Calculated properties

DD-r²SCANH predicts that Cs1 K1 O2 Tl2 (Cm) has a theoretical smallest direct gap of 3.230 eV. DSH+SOC predicts that Ba2 Lu2 O5 (P4/mmm) (+3% (001) biaxial strain) has a theoretical smallest direct gap of 4.702 eV. HSE06 predicts that CsRb2InBr3Cl (Pm) (-1.6% biaxial strain in the (001) plane) has a theoretical smallest direct gap of 4.212 eV. r2SCAN gives Cd1 Hg3 S2 Se2 (Cmm2) (fixed Hg₃ZnS₂Se₂ cell) (remark: doubtful: the gap is so narrow that the bands may be crossed or inverted) a theoretical smallest direct gap of 0.051 eV.